Calculated properties

Formula, System, Method, Remark, Result
H/Ge(100)-(2×1) with H-Ge-Ge-H dimers, "etch step (*Ge)2(*GeH)Ge(OCH3) + HF(g) → (*Ge)2GeF(OCH3) + *GeH2 (HF breaking the Ge-Ge dimer bond), 1.28 nm² supercell", HSE06-D3(BJ)//r²SCAN+rVV10, "its k-points omit Γ, so the gap may be too wide", "theoretical gap of the thin slab with its surface states (before the step) 1.74 eV; highest occupied level of the slab (before the step, relative to vacuum) -5.20 eV; lowest unoccupied level of the slab (before the step, relative to vacuum) -3.45 eV; theoretical gap of the thin slab with its surface states (at the transition state) 1.58 eV; theoretical gap of the thin slab with its surface states (with the products adsorbed) 1.84 eV"
a-HfO2 (6.7 OH/nm²), "reaction O-TiCl3* + H2O → O-TiCl2(OH)* + HCl (co-reactant's ligand exchange; following O-H* + TiCl4 → O-TiCl3* + HCl; the grafted Ti is bonded to one O and one OH of the surface), 1.19 nm² surface cell", HSE06-D3(BJ)//r²SCAN+rVV10, one patch of a glass that a learned potential made, "theoretical gap of the thin slab with its surface states (before the step) 3.99 eV; highest occupied level of the slab (before the step, relative to vacuum) -7.65 eV; lowest unoccupied level of the slab (before the step, relative to vacuum) -3.66 eV; theoretical gap of the thin slab with its surface states (after the step, with any gaseous product gone) 4.05 eV; highest occupied level of the slab (after the step, with any gaseous product gone, relative to vacuum) -7.47 eV; lowest unoccupied level of the slab (after the step, with any gaseous product gone, relative to vacuum) -3.42 eV"
"(0001) surface of α-Al2O3, hydroxylated with 15.3 bridging OH per nm²", "reaction O-H* + Ta(NtBu)(NMe2)3 → O-Ta(NtBu)(NMe2)2* + HNMe2 (first ligand exchange), 1.37 nm² surface cell", r²SCAN+rVV10, -, theoretical gap of the thin slab with its surface states (before the step) 4.96 eV; theoretical gap of the thin slab with its surface states (at the transition state) 3.79 eV
amorphous SiO2 with 4.1 OH per nm², "reaction O-H* + Zr(NMe2)4 → O-Zr(NMe2)3* + HNMe2 (first ligand exchange), 1.45 nm² cell", HSE06-D3(BJ)//r²SCAN+rVV10, one patch of a glass that a learned potential made; other bonds change too, "theoretical gap of the thin slab with its surface states (after the step, with any gaseous product gone) 3.93 eV; highest occupied level of the slab (after the step, with any gaseous product gone, relative to vacuum) -5.53 eV; lowest unoccupied level of the slab (after the step, with any gaseous product gone, relative to vacuum) -1.61 eV"
4H-SiC(11-20) with all other surface sites terminated by H, "reaction CH3Cl(g) → CH3* + Cl* (dissociative adsorption; CH3 goes to the C atom and Cl to the Si atom) at two bonded surface atoms (bare Si and bare C), 1.07 nm² surface cell", HSE06-D3(BJ)//r²SCAN+rVV10, "its k-points omit Γ, so the gap may be too wide", "theoretical gap of the thin slab with its surface states (before the step) 2.69 eV; highest occupied level of the slab (before the step, relative to vacuum) -5.43 eV; lowest unoccupied level of the slab (before the step, relative to vacuum) -2.74 eV; theoretical gap of the thin slab with its surface states (with the products adsorbed) 4.54 eV"
"hydrogen-covered Si(001) (2×1 reconstruction, lateral strain −3.0%)", "neutral In atom on Si's site, 2.22 nm² surface cell", HSE06-D3(BJ)//r²SCAN+rVV10, "its electronic state is in doubt; its k-points omit Γ, so the gap may be too wide", "theoretical gap of the thin slab with its surface states (with In in the top atomic layer) 0.57 eV; highest occupied level of the slab (with In in the top atomic layer, relative to vacuum) -5.14 eV; lowest unoccupied level of the slab (with In in the top atomic layer, relative to vacuum) -4.57 eV; theoretical gap of the thin slab with its surface states (with In in the second atomic layer) 0.35 eV; highest occupied level of the slab (with In in the second atomic layer, relative to vacuum) -5.02 eV; lowest unoccupied level of the slab (with In in the second atomic layer, relative to vacuum) -4.67 eV"
"Si(100)-(2×1), with one OH and one H on each dimer, and every OH on the same side of the row", "reaction O-H* + Zr(NMe2)4 → O-Zr(NMe2)3* + HNMe2 (first ligand exchange), 1.18 nm² cell", HSE06-D3(BJ)//r²SCAN+rVV10, "its k-points omit Γ, so the gap may be too wide", "theoretical gap of the thin slab with its surface states (before the step) 1.99 eV; highest occupied level of the slab (before the step, relative to vacuum) -5.25 eV; lowest unoccupied level of the slab (before the step, relative to vacuum) -3.26 eV"
β-Si3N4(0001) functionalized with 6.0 NH2 and 6.0 NH per square nanometer, "reaction N-H* + Ta(NtBu)(NMe2)3 → N-Ta(NtBu)(NMe2)2* + HNMe2 (first ligand exchange), 1.50 nm² surface cell", HSE06-D3(BJ)//r²SCAN+rVV10, -, "theoretical gap of the thin slab with its surface states (before the step) 4.14 eV; highest occupied level of the slab (before the step, relative to vacuum) -4.86 eV; lowest unoccupied level of the slab (before the step, relative to vacuum) -0.73 eV; theoretical gap of the thin slab with its surface states (at the transition state) 4.12 eV; theoretical gap of the thin slab with its surface states (after the step, with any gaseous product gone) 4.05 eV; highest occupied level of the slab (after the step, with any gaseous product gone, relative to vacuum) -4.87 eV"
bare In0.5Ga0.5As(110), "etch step (*AsH)(*Cl)GaCl2 → the surface without it + GaCl3(g) (GaCl3 leaving; once the site has reacted with 3 HCl), 1.46 nm² cell", r²SCAN+rVV10, "its k-points omit Γ, so the gap may be too wide; the alloy is an ordered stand-in", "theoretical gap of the thin slab with its surface states (before the step) 1.68 eV; theoretical gap of the thin slab with its surface states (after the step, with any gaseous product gone) 1.64 eV"
clean AlN(10-10) surface, "reaction Si2H6(g) → SiH3* + SiH3* (dissociative adsorption; SiH3 goes to the N atom and SiH3 to the Al atom) at two bonded surface atoms (bare Al and bare N), 1.23 nm² surface cell", HSE06-D3(BJ)//r²SCAN+rVV10, "its k-points omit Γ, so the gap may be too wide; other bonds change too", theoretical gap of the thin slab with its surface states (at the transition state) 3.67 eV
clean GaP(110) surface, "reaction Te (adatom) + P (top layer) → Te (top layer) + P (adatom) (incorporation of an adatom), 1.25 nm² surface cell", HSE06-D3(BJ)//r²SCAN+rVV10, "its k-points omit Γ, so the gap may be too wide", "theoretical gap of the thin slab with its surface states (with Te as an adatom) 2.24 eV; highest occupied level of the slab (with Te as an adatom, relative to vacuum) -5.97 eV; lowest unoccupied level of the slab (with Te as an adatom, relative to vacuum) -3.73 eV; theoretical gap of the thin slab with its surface states (with Te in the top layer, and the P atom that it displaced as an adatom nearby) 2.08 eV; highest occupied level of the slab (with Te in the top layer, and the P atom that it displaced as an adatom nearby, relative to vacuum) -5.81 eV; lowest unoccupied level of the slab (with Te in the top layer, and the P atom that it displaced as an adatom nearby, relative to vacuum) -3.74 eV"
"amorphous Si2N2O with 1.7 NH2, 3.4 OH and 3.4 NH per nm²", "etch step (*O)SiF3 + H2O(g) → *OH + SiF3(OH)(g) (H2O breaking the last Si-O back bond; once the site has reacted with 2 HF; the site also has a dative bond to *NH2), at the Si that starts bonded to F at 1.64, F at 1.64, F at 1.67, N at 1.74 and O at 1.77 Å, whose 1.77 Å bond breaks, 1.18 nm² cell", HSE06-D3(BJ)//r²SCAN+rVV10, "its edge-sharing tetrahedra may be unusually reactive; one patch of a glass that a learned potential made; one site of one small amorphous model; other bonds change too; the reference surface relaxed to a lower form; the surface is metastable, as it has a lower form", "theoretical gap of the thin slab with its surface states (after the step, with any gaseous product gone) 4.85 eV; highest occupied level of the slab (after the step, with any gaseous product gone, relative to vacuum) -5.70 eV; lowest unoccupied level of the slab (after the step, with any gaseous product gone, relative to vacuum) -0.85 eV"
bare amorphous InGaZnO4, "etch step (*Br)(*OH)GaBr2 → the surface without it + GaBr3(g) (GaBr3 leaving; once the site has reacted with 3 HBr), at the Ga that starts bonded to O at 1.93, Br at 2.28, Br at 2.28 and Br at 2.39 Å, whose 1.93 Å bond breaks, 1.16 nm² cell", r²SCAN+rVV10, one patch of a glass that a learned potential made, "theoretical gap of the thin slab with its surface states (before the step) 1.91 eV; theoretical gap of the thin slab with its surface states (after the step, with any gaseous product gone) 1.85 eV"